DFT results

Pd(NH3)2(NO2)2 in P-1 by r²SCAN+rVV10 -> energy above hull 297 meV/atom, cohesive energy 3.71 eV/atom, density 2.69 g/cm³